Simulation summary

formula & symmetry & theory & remark & result \\
\hline
NbRh2Al & P4/mmm & r²SCAN+rVV10 & - & density of states within about 0.2 eV of the Fermi level 0.507 states/eV per atom; mean Fermi velocity 6.074 10⁵ m/s; Drude plasma energy (mean over directions) 6.406 eV; Drude plasma energy (in the basal plane) 6.298 eV; Drude plasma energy (along c) 6.617 eV; resistivity times mean free path, ρλ (mean over directions) 8.364 10⁻¹⁶ Ω m² \\
Co$_3$InN & Pm$\bar{3}$m & SOGGA & - & volume 10.8 Å³/atom \\
Sc$_2$Ag$_4$Cu$_2$B & I4/mmm & SevenNet-0 (machine-learned potential) & without LO-TO splitting & highest zone-center phonon 463 cm-1 \\
Pb3Hg2SeTe4 & R-3m & MACE-MPA-0 (machine-learned potential) & - & formation energy -0.28 eV/atom \\